First-principles data

| Crystal | System | Theory | Quadrupole coupling eQVzz/h of ¹²¹Sb [MHz] | Net spin on the atom (in its Voronoi cell) [electrons] |
|---|---|---|---|---|
| zinc-blende Si₀.₅Ge₀.₅ | antimony-phosphorus pair (Sb_{Si}–P_{Ge}), an ordered alloy, charge +1, spin 1/2, about C3v symmetry, nucleus: Sb with 3 Ge at 2.61 Å and 1 P at 2.76 Å, part of the defect, 2.76 Å from the atom with the most spin | r²SCAN on HSE06 geometries | -118 | 0.218 |